Simulation summary

- B3AsO6 (R3): HSE06 hybrid DFT calculated least direct gap 7.02 eV
- Cu2NiWO5 (C2): r2SCAN+U largest atomic moment 1.67 μB, magnetisation 0.00 T, lead of parallel spins over the best other order -2 meV per magnetic atom
- Bi2SiSe5 (P-1): r2SCAN+rVV10 calculated band gap 0.97 eV
- NaMg4 (P-3): r2SCAN meta-GGA net moment 0.00 μB per atom
- Ni2FeCrO5 (C2/m): r2SCAN+U bulk modulus 188 GPa
- BiIrSbO7 (P-1): r2SCAN+rVV10 energy of formation -1.14 eV per atom
- CoPd5Si2 (P2_1/m), double counting: fixed, bands: r2scan, kelvin: 600: r2SCAN+DMFT at 600 K with a fixed double counting magnetic ions' share of the states at the poorer edge of the gap by DMFT, taken as 0 if there is no gap or a wide band sets it 0.00 %
- Be5B12(0001) surface (R3m): r2SCAN meta-GGA surface energy 1.73 J/m²
- CuBeO2 (P4_2/mmc): r2SCANh calculated band gap 2.56 eV
- LaYNiS5 (P4/nmm): r2SCAN+rVV10 largest atomic moment 1.35 μB, magnetisation 0.00 T, size of the spin polarisation at Fermi level 0.00 %, lead of parallel spins over the best other order -209 meV per magnetic atom
- CsCuHfS3 (Cmcm): an optimally tuned hybrid (PBE-based, with a spin-orbit correction) calculated excess of the least direct gap over the band gap, by the optimally tuned hybrid 0.00 eV
- BaYO(BO3) (P-6): r2SCAN meta-GGA energy of formation -3.29 eV per atom